Computed values

YZrRhIr in P4mm
functional: DFT-r2SCAN
imaginary part of the interband dielectric function at 0.5 eV: 55
imaginary part of the interband dielectric function at 0.75 eV: 31
imaginary part of the interband dielectric function at 1 eV: 25
imaginary part of the interband dielectric function at 1.25 eV: 21
imaginary part of the interband dielectric function at 1.5 eV: 18
imaginary part of the interband dielectric function at 2 eV: 13

SrPd4Al8 in I4/mmm
functional: DFT-r2SCAN
imaginary part of the interband dielectric function at 3 eV: 16
imaginary part of the interband dielectric function at 5 eV: 6.4

LaGaGe in Cc
functional: DFT-r2SCAN
imaginary part of the interband dielectric function at 3 eV: 16
imaginary part of the interband dielectric function at 5 eV: 11

orthorhombic CaMg₂Rh in Pnma, No. 62
functional: DFT-r2SCAN
imaginary part of the interband dielectric function at 3 eV: 7.7
imaginary part of the interband dielectric function at 5 eV: 3.2

hexagonal Hf₄SnC₂Sb in P-6m2, No. 187
functional: DFT-r2SCAN
imaginary part of the interband dielectric function at 0.5 eV: 43
imaginary part of the interband dielectric function at 0.75 eV: 37
imaginary part of the interband dielectric function at 1 eV: 31
imaginary part of the interband dielectric function at 1.25 eV: 28
imaginary part of the interband dielectric function at 1.5 eV: 22
imaginary part of the interband dielectric function at 2 eV: 13

ScHfRuZn in P4mm
functional: DFT-r2SCAN
imaginary part of the interband dielectric function at 3 eV: 12
imaginary part of the interband dielectric function at 5 eV: 11

Y2RhPtGa4 in Amm2
functional: DFT-r2SCAN
imaginary part of the interband dielectric function at 3 eV: 12
imaginary part of the interband dielectric function at 5 eV: 10

tetragonal SmRuGe in P4/nmm, No. 129
functional: DFT-r2SCAN
imaginary part of the interband dielectric function at 3 eV: 8.7
imaginary part of the interband dielectric function at 5 eV: 10

monoclinic Ru₃Pt₂ in C2/m, No. 12
functional: DFT-r2SCAN
imaginary part of the interband dielectric function at 3 eV: 20
imaginary part of the interband dielectric function at 5 eV: 5.1

tetragonal La₂CuBi₄ in P-4m2, No. 115
functional: r2SCAN+rVV10
imaginary part of the interband dielectric function at 3 eV: 15
imaginary part of the interband dielectric function at 5 eV: 8.2

Ca3Pt2P4 in C2/m
functional: DFT-r2SCAN
imaginary part of the interband dielectric function at 0.5 eV: 16
imaginary part of the interband dielectric function at 0.75 eV: 8.4
imaginary part of the interband dielectric function at 1 eV: 9.4
imaginary part of the interband dielectric function at 1.25 eV: 7.7
imaginary part of the interband dielectric function at 1.5 eV: 7.6
imaginary part of the interband dielectric function at 2 eV: 8.4

hexagonal Tb₂Co₂I in P6₃/mmc, No. 194
functional: DFT-r2SCAN
imaginary part of the interband dielectric function at 0.5 eV: 36
imaginary part of the interband dielectric function at 0.75 eV: 19
imaginary part of the interband dielectric function at 1 eV: 13
imaginary part of the interband dielectric function at 1.25 eV: 14
imaginary part of the interband dielectric function at 1.5 eV: 14
imaginary part of the interband dielectric function at 2 eV: 14

hexagonal ErCuGe in P6₃mc, No. 186
functional: DFT-r2SCAN
imaginary part of the interband dielectric function at 0.5 eV: 3.4
imaginary part of the interband dielectric function at 0.75 eV: 13
imaginary part of the interband dielectric function at 1 eV: 12
imaginary part of the interband dielectric function at 1.25 eV: 12
imaginary part of the interband dielectric function at 1.5 eV: 16
imaginary part of the interband dielectric function at 2 eV: 42

orthorhombic TiTa₆W₅ in Immm, No. 71
functional: DFT-r2SCAN
imaginary part of the interband dielectric function at 3 eV: 18
imaginary part of the interband dielectric function at 5 eV: 20

tetragonal TiTaRhIr in I-4m2, No. 119
functional: DFT-r2SCAN
imaginary part of the interband dielectric function at 0.5 eV: 59
imaginary part of the interband dielectric function at 0.75 eV: 26
imaginary part of the interband dielectric function at 1 eV: 17
imaginary part of the interband dielectric function at 1.25 eV: 17
imaginary part of the interband dielectric function at 1.5 eV: 17
imaginary part of the interband dielectric function at 2 eV: 24

monoclinic Ca₂ScHfSb₄ in P2/m, No. 10
functional: r2SCAN+rVV10
imaginary part of the interband dielectric function at 3 eV: 7.3
imaginary part of the interband dielectric function at 5 eV: 7.8

NiRh2Pd2 in P-3m1
functional: DFT-r2SCAN
imaginary part of the interband dielectric function at 3 eV: 14
imaginary part of the interband dielectric function at 5 eV: 4.9

monoclinic La₄Ir₂Ag₅ in P2/m, No. 10
functional: DFT-r2SCAN
imaginary part of the interband dielectric function at 3 eV: 9.9
imaginary part of the interband dielectric function at 5 eV: 6.8

tetragonal Pd₉Sb₂Te in P4/mmm, No. 123
functional: DFT-r2SCAN
imaginary part of the interband dielectric function at 0.5 eV: 68
imaginary part of the interband dielectric function at 0.75 eV: 43
imaginary part of the interband dielectric function at 1 eV: 25
imaginary part of the interband dielectric function at 1.25 eV: 21
imaginary part of the interband dielectric function at 1.5 eV: 33
imaginary part of the interband dielectric function at 2 eV: 29

hexagonal Zr₃IrPt₂Al₃ in P-62m, No. 189
functional: DFT-r2SCAN
imaginary part of the interband dielectric function at 3 eV: 12
imaginary part of the interband dielectric function at 5 eV: 9.6

tetragonal La₂RuCuN in P4/mmm, No. 123
functional: DFT-r2SCAN
imaginary part of the interband dielectric function at 3 eV: 8.6
imaginary part of the interband dielectric function at 5 eV: 7.2

Mg7In2Ga in P3m1
functional: DFT-r2SCAN
imaginary part of the interband dielectric function at 3 eV: 12
imaginary part of the interband dielectric function at 5 eV: 1.8

Sc2Mg2Zn in I4/mmm
functional: DFT-r2SCAN
imaginary part of the interband dielectric function at 3 eV: 8.7
imaginary part of the interband dielectric function at 5 eV: 7.1

A15 Zr₃Sn
functional: DFT-r2SCAN
imaginary part of the interband dielectric function at 0.5 eV: 95
imaginary part of the interband dielectric function at 0.75 eV: 60
imaginary part of the interband dielectric function at 1 eV: 29
imaginary part of the interband dielectric function at 1.25 eV: 32
imaginary part of the interband dielectric function at 1.5 eV: 24
imaginary part of the interband dielectric function at 2 eV: 18

orthorhombic NbWB₂ in Amm2, No. 38
functional: DFT-r2SCAN
imaginary part of the interband dielectric function at 0.5 eV: 39
imaginary part of the interband dielectric function at 0.75 eV: 44
imaginary part of the interband dielectric function at 1 eV: 34
imaginary part of the interband dielectric function at 1.25 eV: 26
imaginary part of the interband dielectric function at 1.5 eV: 27
imaginary part of the interband dielectric function at 2 eV: 17

orthorhombic Ag₅Zn₆Ga in Immm, No. 71
functional: DFT-r2SCAN
imaginary part of the interband dielectric function at 0.5 eV: 86
imaginary part of the interband dielectric function at 0.75 eV: 57
imaginary part of the interband dielectric function at 1 eV: 39
imaginary part of the interband dielectric function at 1.25 eV: 27
imaginary part of the interband dielectric function at 1.5 eV: 22
imaginary part of the interband dielectric function at 2 eV: 19

hexagonal SrMn₃Ge₂ in P6₃/mmc, No. 194
functional: DFT-r2SCAN
imaginary part of the interband dielectric function at 3 eV: 8.8
imaginary part of the interband dielectric function at 5 eV: 7.8

orthorhombic HfRh₆Zn₅ in Cmmm, No. 65
functional: DFT-r2SCAN
imaginary part of the interband dielectric function at 0.5 eV: 76
imaginary part of the interband dielectric function at 0.75 eV: 34
imaginary part of the interband dielectric function at 1 eV: 25
imaginary part of the interband dielectric function at 1.25 eV: 20
imaginary part of the interband dielectric function at 1.5 eV: 19
imaginary part of the interband dielectric function at 2 eV: 17

Mn2FeNi in I-4m2
functional: DFT-r2SCAN
imaginary part of the interband dielectric function at 0.5 eV: 13
imaginary part of the interband dielectric function at 0.75 eV: 24
imaginary part of the interband dielectric function at 1 eV: 33
imaginary part of the interband dielectric function at 1.25 eV: 33
imaginary part of the interband dielectric function at 1.5 eV: 31
imaginary part of the interband dielectric function at 2 eV: 23

cubic ZrPd₃ in Pm-3m, No. 221
functional: DFT-r2SCAN
imaginary part of the interband dielectric function at 0.5 eV: 7.0
imaginary part of the interband dielectric function at 0.75 eV: 8.8
imaginary part of the interband dielectric function at 1 eV: 14
imaginary part of the interband dielectric function at 1.25 eV: 16
imaginary part of the interband dielectric function at 1.5 eV: 21
imaginary part of the interband dielectric function at 2 eV: 39

tetragonal ScGaSn₂ in P4/mmm, No. 123
functional: DFT-r2SCAN
imaginary part of the interband dielectric function at 0.5 eV: 103
imaginary part of the interband dielectric function at 0.75 eV: 85
imaginary part of the interband dielectric function at 1 eV: 63
imaginary part of the interband dielectric function at 1.25 eV: 47
imaginary part of the interband dielectric function at 1.5 eV: 39
imaginary part of the interband dielectric function at 2 eV: 25

cubic Ba₂YHfO₆ in Fm-3m, No. 225
functional: DFT-r2SCAN
imaginary part of the interband dielectric function at 0.5 eV: 1.9
imaginary part of the interband dielectric function at 0.75 eV: 0.63
imaginary part of the interband dielectric function at 1 eV: 0.21
imaginary part of the interband dielectric function at 1.25 eV: 0.45
imaginary part of the interband dielectric function at 1.5 eV: 0.46
imaginary part of the interband dielectric function at 2 eV: 0.11